First-principles data

Compound & Symmetry & System & Functional & Result \\
\hline
MgNaSb & P4/nmm, no. 129 & - & r2SCAN meta-GGA & magnetization M 0.00 μ_B/atom \\
Ta$_{3}$YO$_{9}$ & P2$_{1}$/m, no. 11 & - & MS2 & atomic volume 12.3 Å³ per atom \\
SnHgAg$_{2}$Te$_{2}$S$_{2}$ & C2, no. 5 & - & r2SCAN+rVV10 & density ρ 6.29 g cm⁻³; energy above the convex hull of competing phases 59 meV per atom; cohesive energy 2.92 eV per atom \\
VZn$_{2}$N$_{3}$ & Cmc2$_{1}$, no. 36 & - & r2SCAN meta-GGA & κ$_{ph}$,a (300 K, r2SCAN BTE) 27.19 W m⁻¹ K⁻¹; r2SCAN lattice thermal conductivity κ$_{L}$ in the b direction at 300 K from the phonon Boltzmann equation 27.05 W m⁻¹ K⁻¹; r2SCAN BTE lattice thermal conductivity along c at 300 K 28.70 W m⁻¹ K⁻¹; phonon mean-free-path at a normalised accumulated thermal conductivity of 0.5 at 300 K (Peierls–Boltzmann equation, r²SCAN) 292.1 nm; Tr(κ$_{L}$)/3 of the isotopically pure material at 300 K (BTE, r2SCAN functional) 28.63 W m⁻¹ K⁻¹; 4-phonon to total scattering rate ratio for heat-carrying modes (phonon BTE, r2SCAN, 300 K) 6.0 % \\
MnFe2Ga3 & Cmmm & - & r2SCAN+DMFT at 600 K with a fixed double counting, paramagnetic, with an assumed rate for phonons & paramagnetic-state electrical resistivity at 600 K from dynamical mean-field theory 159 μΩ cm \\
chalcopyrite zinc silicon diarsenide & - & - & HSEsol & total (electronic + ionic) dielectric constant 11.8 \\
dicesium telluride & Pnma, no. 62 & - & optB86b-vdW & atomic volume 48.7 Å³ per atom \\
Si$_{2}$S & Cmcm, no. 63 & (010) surface & r2SCAN+rVV10 & surface formation energy 0.14 J/m2 \\